DFT results

Task: estimate the r2SCAN result for Pb3NbTi2Mg6 [C2/m, No. 12].
Answer: mean separation ⟨d⟩ between titanium and its 12 closest neighbors 3.071 Å and mean separation ⟨d⟩ between niobium and its 12 closest neighbors 3.072 Å

Task: estimate the r2SCAN result for Ag3Zr6Ti2Hf [Cmmm, No. 65].
Answer: mean separation ⟨d⟩ between titanium and its 12 closest neighbors 3.068 Å